| Formula | Space group | Method | Resistivity–mean free path product along the worst axis [×10⁻¹⁶ Ω m²] |
|---|---|---|---|
| orthorhombic Sc2TaRu3 | Cmmm, orthorhombic | DFT (r2SCAN) | 15.6 |